{"formula": "Mn2Am2O7", "sg": "Fd-3m", "xc": "r²SCAN+U", "3d-projected electron count per Mn site in the occupied bands": 4.8, "normalized first moment of the occupied Mn 3d projected density of states about E_F [eV]": -4.73, "6d-projected electron count per Am site in the occupied bands": 1.2, "normalized first moment of the occupied Am 6d projected density of states about E_F [eV]": -4.90, "5f-projected electron count per Am site in the occupied bands": 6.1, "normalized first moment of the occupied Am 5f projected density of states about E_F [eV]": -1.35}
{"formula": "OPr2Se2", "sg": "P21/c, monoclinic", "xc": "r2SCAN", "5d-projected electron count per Pr site in the occupied bands": 1.6, "DOS-weighted average of E − E_VBM over occupied Pr 5d states [eV]": -2.59, "2p-projected electron count per O site in the occupied bands": 4.9, "DOS-weighted average of E − E_VBM over occupied O 2p states [eV]": -2.87, "4p-projected electron count per Se site in the occupied bands": 4.7, "DOS-weighted average of E − E_VBM over occupied Se 4p states [eV]": -1.61}
{"formula": "RbCO2F", "sg": "P21/m", "xc": "r2SCAN", "4p-projected electron count per Rb site in the occupied bands": 6.0, "DOS-weighted average of E − E_VBM over occupied Rb 4p states [eV]": -8.07, "2p-projected electron count per C site in the occupied bands": 1.5, "DOS-weighted average of E − E_VBM over occupied C 2p states [eV]": -5.47, "2p-projected electron count per O site in the occupied bands": 4.7, "DOS-weighted average of E − E_VBM over occupied O 2p states [eV]": -2.49}
{"formula": "C13H18BrNO2S", "sg": "P-1", "xc": "r²SCAN+rVV10", "2p-projected electron count per N site in the occupied bands": 3.9, "DOS-weighted average of E − E_VBM over occupied N 2p states [eV]": -4.39, "3p-projected electron count per S site in the occupied bands": 1.5, "DOS-weighted average of E − E_VBM over occupied S 3p states [eV]": -6.88, "4p-projected electron count per Br site in the occupied bands": 5.1, "DOS-weighted average of E − E_VBM over occupied Br 4p states [eV]": -1.17}
{"formula": "Si5Ta4V2", "sg": "Ibam, orthorhombic", "xc": "r2SCAN", "5d-projected electron count per Ta site in the occupied bands": 4.3, "normalized first moment of the occupied Ta 5d projected density of states about E_F [eV]": -3.08, "3d-projected electron count per V site in the occupied bands": 4.1, "normalized first moment of the occupied V 3d projected density of states about E_F [eV]": -2.28, "3p-projected electron count per Si site in the occupied bands": 2.9, "normalized first moment of the occupied Si 3p projected density of states about E_F [eV]": -4.35}
{"formula": "InNaO7P2", "sg": "P21/c, monoclinic", "xc": "r2SCAN", "5s-projected electron count per In site in the occupied bands": 0.5, "DOS-weighted average of E − E_VBM over occupied In 5s states [eV]": -6.34, "5p-projected electron count per In site in the occupied bands": 0.7, "DOS-weighted average of E − E_VBM over occupied In 5p states [eV]": -4.65, "3p-projected electron count per P site in the occupied bands": 1.1, "DOS-weighted average of E − E_VBM over occupied P 3p states [eV]": -5.06}
{"formula": "Ni2InSn", "sg": "Pmm2", "xc": "r2SCAN", "5s-projected electron count per Sn site in the occupied bands": 1.5, "normalized first moment of the occupied Sn 5s projected density of states about E_F [eV]": -7.86, "5p-projected electron count per Sn site in the occupied bands": 2.6, "normalized first moment of the occupied Sn 5p projected density of states about E_F [eV]": -3.75}
{"formula": "C4H10BN3", "sg": "P21/c, monoclinic", "xc": "r²SCAN+rVV10", "2p-projected electron count per N site in the occupied bands": 3.1, "DOS-weighted average of E − E_VBM over occupied N 2p states [eV]": -4.51}
{"formula": "InIrPtSc", "sg": "I-4m2, tetragonal", "xc": "r2SCAN", "5s-projected electron count per In site in the occupied bands": 1.2, "normalized first moment of the occupied In 5s projected density of states about E_F [eV]": -6.80, "5p-projected electron count per In site in the occupied bands": 2.3, "normalized first moment of the occupied In 5p projected density of states about E_F [eV]": -3.88}
{"formula": "Cd2In2IrLi2Pt", "sg": "P-4m2, tetragonal", "xc": "r2SCAN", "5s-projected electron count per In site in the occupied bands": 1.3, "normalized first moment of the occupied In 5s projected density of states about E_F [eV]": -6.19, "5p-projected electron count per In site in the occupied bands": 2.7, "normalized first moment of the occupied In 5p projected density of states about E_F [eV]": -3.18}
{"formula": "BeCrKTe3", "sg": "Cmcm, orthorhombic", "xc": "r²SCAN+rVV10", "5p-projected electron count per Te site in the occupied bands": 4.5, "normalized first moment of the occupied Te 5p projected density of states about E_F [eV]": -2.57}
{"formula": "C14H16AuS6", "sg": "P-1, triclinic", "xc": "r²SCAN+rVV10", "5d-projected electron count per Au site in the occupied bands": 9.1, "normalized first moment of the occupied Au 5d projected density of states about E_F [eV]": -5.52, "2p-projected electron count per C site in the occupied bands": 3.2, "1s-projected electron count per H site in the occupied bands": 0.7, "normalized first moment of the occupied H 1s projected density of states about E_F [eV]": -5.84, "3p-projected electron count per S site in the occupied bands": 4.1}
{"formula": "MnNpSe5Sr2", "sg": "Cmc21, orthorhombic", "xc": "r²SCAN+rVV10", "3d-projected electron count per Mn site in the occupied bands": 5.3, "DOS-weighted average of E − E_VBM over occupied Mn 3d states [eV]": -3.05, "6d-projected electron count per Np site in the occupied bands": 2.3, "5f-projected electron count per Np site in the occupied bands": 4.0, "DOS-weighted average of E − E_VBM over occupied Np 5f states [eV]": -1.28, "4p-projected electron count per Se site in the occupied bands": 4.9}
{"formula": "PaSn4Ti6", "sg": "R-3m, rhombohedral", "xc": "r2SCAN", "6d-projected electron count per Pa site in the occupied bands": 3.4, "normalized first moment of the occupied Pa 6d projected density of states about E_F [eV]": -2.43, "5f-projected electron count per Pa site in the occupied bands": 1.6, "normalized first moment of the occupied Pa 5f projected density of states about E_F [eV]": -0.69, "3d-projected electron count per Ti site in the occupied bands": 2.9, "normalized first moment of the occupied Ti 3d projected density of states about E_F [eV]": -1.38}
{"formula": "Ba6Pt3Bi", "sg": "P21/m", "xc": "r2SCAN", "6p-projected electron count per Bi site in the occupied bands": 4.8, "normalized first moment of the occupied Bi 6p projected density of states about E_F [eV]": -1.53}
{"formula": "Sr2YRh4Sn3", "sg": "P-4m2", "xc": "r2SCAN", "4d-projected electron count per Y site in the occupied bands": 2.1, "normalized first moment of the occupied Y 4d projected density of states about E_F [eV]": -2.45, "4d-projected electron count per Rh site in the occupied bands": 8.6, "normalized first moment of the occupied Rh 4d projected density of states about E_F [eV]": -2.31, "5s-projected electron count per Sn site in the occupied bands": 1.4, "normalized first moment of the occupied Sn 5s projected density of states about E_F [eV]": -7.90}
{"formula": "Ag2Pd3Se2", "sg": "C2/m, monoclinic", "xc": "r2SCAN", "4d-projected electron count per Pd site in the occupied bands": 9.3, "normalized first moment of the occupied Pd 4d projected density of states about E_F [eV]": -2.71, "4d-projected electron count per Ag site in the occupied bands": 9.9, "normalized first moment of the occupied Ag 4d projected density of states about E_F [eV]": -4.17, "4p-projected electron count per Se site in the occupied bands": 4.4, "normalized first moment of the occupied Se 4p projected density of states about E_F [eV]": -4.33}
{"formula": "Au5Zn6", "sg": "Immm, orthorhombic", "xc": "r2SCAN", "5d-projected electron count per Au site in the occupied bands": 9.8, "normalized first moment of the occupied Au 5d projected density of states about E_F [eV]": -5.14, "3d-projected electron count per Zn site in the occupied bands": 10, "normalized first moment of the occupied Zn 3d projected density of states about E_F [eV]": -7.75}
{"formula": "Br6CsK2Pu", "sg": "P21/c, monoclinic", "xc": "r²SCAN+U", "5p-projected electron count per Cs site in the occupied bands": 6.0, "DOS-weighted average of E − E_VBM over occupied Cs 5p states [eV]": -7.51, "3p-projected electron count per K site in the occupied bands": 6.0, "DOS-weighted average of E − E_VBM over occupied K 3p states [eV]": -13.04, "6d-projected electron count per Pu site in the occupied bands": 1.9, "5f-projected electron count per Pu site in the occupied bands": 5.2}
{"formula": "BiRh2Sb", "sg": "P-6m2, hexagonal", "xc": "r2SCAN", "4d-projected electron count per Rh site in the occupied bands": 8.5, "normalized first moment of the occupied Rh 4d projected density of states about E_F [eV]": -2.65, "6s-projected electron count per Bi site in the occupied bands": 1.7, "normalized first moment of the occupied Bi 6s projected density of states about E_F [eV]": -11.62, "6p-projected electron count per Bi site in the occupied bands": 3.1, "normalized first moment of the occupied Bi 6p projected density of states about E_F [eV]": -3.77}
{"formula": "FeSe4Ta", "sg": "P2/m, monoclinic", "xc": "r²SCAN+rVV10", "3d-projected electron count per Fe site in the occupied bands": 6.2, "normalized first moment of the occupied Fe 3d projected density of states about E_F [eV]": -4.41, "5d-projected electron count per Ta site in the occupied bands": 3.7, "4p-projected electron count per Se site in the occupied bands": 4.5, "normalized first moment of the occupied Se 4p projected density of states about E_F [eV]": -3.12}
{"formula": "Ba2F8Ga", "sg": "P-1, triclinic", "xc": "r2SCAN", "5p-projected electron count per Ba site in the occupied bands": 5.9, "normalized first moment of the occupied Ba 5p projected density of states about E_F [eV]": -8.58, "4s-projected electron count per Ga site in the occupied bands": 0.4, "normalized first moment of the occupied Ga 4s projected density of states about E_F [eV]": -4.82, "4p-projected electron count per Ga site in the occupied bands": 0.5, "normalized first moment of the occupied Ga 4p projected density of states about E_F [eV]": -2.99}
{"formula": "Cl6Cu9O14Se4", "sg": "P1, triclinic", "xc": "r²SCAN+U", "3d-projected electron count per Cu site in the occupied bands": 9.2, "DOS-weighted average of E − E_VBM over occupied Cu 3d states [eV]": -3.41, "4p-projected electron count per Se site in the occupied bands": 2.1, "DOS-weighted average of E − E_VBM over occupied Se 4p states [eV]": -5.26, "3p-projected electron count per Cl site in the occupied bands": 5.6, "DOS-weighted average of E − E_VBM over occupied Cl 3p states [eV]": -1.65}
{"formula": "TaW5", "sg": "Cmmm, orthorhombic", "xc": "r2SCAN", "5d-projected electron count per Ta site in the occupied bands": 4.0, "normalized first moment of the occupied Ta 5d projected density of states about E_F [eV]": -2.76, "5d-projected electron count per W site in the occupied bands": 4.9, "normalized first moment of the occupied W 5d projected density of states about E_F [eV]": -2.91}
{"formula": "Bi2CaIn6", "sg": "C2/m, monoclinic", "xc": "r²SCAN+rVV10", "5s-projected electron count per In site in the occupied bands": 1.3, "normalized first moment of the occupied In 5s projected density of states about E_F [eV]": -5.05, "5p-projected electron count per In site in the occupied bands": 1.9, "6s-projected electron count per Bi site in the occupied bands": 1.8, "normalized first moment of the occupied Bi 6s projected density of states about E_F [eV]": -10.78, "6p-projected electron count per Bi site in the occupied bands": 3.4}
{"formula": "V4ZnC3", "sg": "P63/mmc", "xc": "r2SCAN", "3d-projected electron count per V site in the occupied bands": 3.9, "normalized first moment of the occupied V 3d projected density of states about E_F [eV]": -2.91, "3d-projected electron count per Zn site in the occupied bands": 10, "normalized first moment of the occupied Zn 3d projected density of states about E_F [eV]": -6.77, "2p-projected electron count per C site in the occupied bands": 3.3, "normalized first moment of the occupied C 2p projected density of states about E_F [eV]": -4.44}
{"formula": "βII-lithium manganese silicate", "xc": "r²SCAN+U", "3d-projected electron count per Mn site in the occupied bands": 5.2, "DOS-weighted average of E − E_VBM over occupied Mn 3d states [eV]": -1.94, "3p-projected electron count per Si site in the occupied bands": 0.9, "DOS-weighted average of E − E_VBM over occupied Si 3p states [eV]": -4.75, "2p-projected electron count per O site in the occupied bands": 5.3, "DOS-weighted average of E − E_VBM over occupied O 2p states [eV]": -3.19}
{"formula": "AlLa2Ni2", "sg": "Immm, orthorhombic", "xc": "r2SCAN", "5d-projected electron count per La site in the occupied bands": 2.4, "normalized first moment of the occupied La 5d projected density of states about E_F [eV]": -2.05, "4f-projected electron count per La site in the occupied bands": 0.2, "normalized first moment of the occupied La 4f projected density of states about E_F [eV]": -1.45, "3d-projected electron count per Ni site in the occupied bands": 8.9, "normalized first moment of the occupied Ni 3d projected density of states about E_F [eV]": -1.82}
{"formula": "AlN2Zr4", "sg": "Cmcm, orthorhombic", "xc": "r2SCAN", "4d-projected electron count per Zr site in the occupied bands": 2.8, "normalized first moment of the occupied Zr 4d projected density of states about E_F [eV]": -2.58, "3p-projected electron count per Al site in the occupied bands": 2.4, "normalized first moment of the occupied Al 3p projected density of states about E_F [eV]": -2.29, "2p-projected electron count per N site in the occupied bands": 4.1, "normalized first moment of the occupied N 2p projected density of states about E_F [eV]": -4.87}
{"formula": "Y4TiCo5", "sg": "P4/mmm", "xc": "r2SCAN", "4d-projected electron count per Y site in the occupied bands": 2.3, "normalized first moment of the occupied Y 4d projected density of states about E_F [eV]": -1.78, "3d-projected electron count per Ti site in the occupied bands": 2.9, "normalized first moment of the occupied Ti 3d projected density of states about E_F [eV]": -1.80, "3d-projected electron count per Co site in the occupied bands": 7.8, "normalized first moment of the occupied Co 3d projected density of states about E_F [eV]": -1.74}
{"formula": "IrNiY2Zn", "sg": "Imm2, orthorhombic", "xc": "r2SCAN", "4d-projected electron count per Y site in the occupied bands": 2.2, "normalized first moment of the occupied Y 4d projected density of states about E_F [eV]": -2.49, "3d-projected electron count per Ni site in the occupied bands": 8.9, "normalized first moment of the occupied Ni 3d projected density of states about E_F [eV]": -1.87, "5d-projected electron count per Ir site in the occupied bands": 8.2, "normalized first moment of the occupied Ir 5d projected density of states about E_F [eV]": -2.72}
{"formula": "Cs2Li2PaSe4", "sg": "C2/m", "xc": "r²SCAN+rVV10", "5p-projected electron count per Cs site in the occupied bands": 6.0, "DOS-weighted average of E − E_VBM over occupied Cs 5p states [eV]": -9.54, "6d-projected electron count per Pa site in the occupied bands": 2.4, "5f-projected electron count per Pa site in the occupied bands": 1.8, "DOS-weighted average of E − E_VBM over occupied Pa 5f states [eV]": -0.99, "4p-projected electron count per Se site in the occupied bands": 4.9}